According to HISS, Ge_N in β-Si3N4 (on the N site with 3 Si neighbours at a mean 1.74 Å, net spin 0 μB at charge +3 and 1 μB at charge +2, in a metastable form at charge +2) (remark: it has rearranged away from the named sites; one charge is never the lowest (negative U)) has a mass-weighted structural difference ΔQ = (Σ mi ΔR_i²)^½ between charge states +3 and +2 of 4.73 amu^½ Å and a maximum ionic displacement between the +3 and +2 charge states of 0.51 angstrom.

According to HISS, Cu_Si in alpha-quartz SiO2 (space group P3_221, #154) (net spin 2 μB at charge -1 and 1 μB at charge -2) has a mass-weighted structural difference ΔQ = (Σ mi ΔR_i²)^½ between charge states -1 and -2 of 2.50 amu^½ Å and a maximum ionic displacement between the -1 and -2 charge states of 0.25 angstrom.

At the DD-r2SCAN level, Ge_N in alpha-GaN (net spin 2 μB at charge +1 and 1 μB at charge 0) shows a mass-weighted structural difference ΔQ = (Σ mi ΔR_i²)^½ between charge states +1 and 0 of 1.62 amu^½ Å and a maximum ionic displacement between the +1 and 0 charge states of 0.10 angstrom.

According to DD-r2SCAN, As_C in cubic diamond (C) (net spin 0 μB at charge +1 and 1 μB at charge 0) has a mass-weighted structural difference ΔQ = (Σ mi ΔR_i²)^½ between charge states +1 and 0 of 0.70 amu^½ Å and a maximum ionic displacement between the +1 and 0 charge states of 0.07 angstrom.

At the HSE06 level, In_Zr in monoclinic ZrO2 (space group P2_1/c, #14) (net spin 2 μB at charge +1 and 1 μB at charge 0) (remark: the same atoms are lower as another defect) shows a mass-weighted structural difference ΔQ = (Σ mi ΔR_i²)^½ between charge states +1 and 0 of 2.65 amu^½ Å and a maximum ionic displacement between the +1 and 0 charge states of 0.18 angstrom.

At the r²SCAN level, Fe_Si in c-Si (net spin 4 μB at charge 0 and 5 μB at charge -1) (remark: the spin is unsure) shows a mass-weighted structural difference ΔQ = (Σ mi ΔR_i²)^½ between charge states 0 and -1 of 1.20 amu^½ Å and a maximum ionic displacement between the 0 and -1 charge states of 0.07 angstrom.

At the HSE06 level, Y_La in A-La2O3 (net spin 0 μB at charge 0 and 1 μB at charge -1) shows a mass-weighted structural difference ΔQ = (Σ mi ΔR_i²)^½ between charge states 0 and -1 of 3.48 amu^½ Å and a maximum ionic displacement between the 0 and -1 charge states of 0.20 angstrom.

At the r²SCAN level, Pd on Hf's site in monoclinic HfO2 (space group P21/c) (net spin 0 μB at charge -2 and 1 μB at charge -3) shows a mass-weighted structural difference ΔQ = (Σ mi ΔR_i²)^½ between charge states -2 and -3 of 1.97 amu^½ Å and a maximum ionic displacement between the -2 and -3 charge states of 0.19 angstrom.

According to DD-r2SCAN, Ru_Al in wurtzite AlN (space group P6_3mc, #186) (net spin 2 μB at charge -1 and 3 μB at charge -2) (remark: the spin is unsure) has a mass-weighted structural difference ΔQ = (Σ mi ΔR_i²)^½ between charge states -1 and -2 of 4.84 amu^½ Å and a maximum ionic displacement between the -1 and -2 charge states of 0.46 angstrom.

At the DD-r2SCAN level, Se_Ge in Ge-I (net spin 1 μB at charge +1 and 0 μB at charge 0) shows a mass-weighted structural difference ΔQ = (Σ mi ΔR_i²)^½ between charge states +1 and 0 of 0.42 amu^½ Å and a maximum ionic displacement between the +1 and 0 charge states of 0.01 angstrom.

At the HISS level, Os_Ga in InGaZnO4 (space group P2/m, #10) (with its cations ordered, net spin 2 μB at charge +3 and 1 μB at charge +2) shows a mass-weighted structural difference ΔQ = (Σ mi ΔR_i²)^½ between charge states +3 and +2 of 2.37 amu^½ Å and a maximum ionic displacement between the +3 and +2 charge states of 0.18 angstrom.

According to HSE06, the V_Ge–B_Si center in zinc-blende SiGe (an ordered alloy, net spin 1 μB at charge 0 and 0 μB at charge -1) (remark: the same atoms are lower as another defect; the spin is unsure) has a mass-weighted structural difference ΔQ = (Σ mi ΔR_i²)^½ between charge states 0 and -1 of 5.41 amu^½ Å and a maximum ionic displacement between the 0 and -1 charge states of 0.51 angstrom.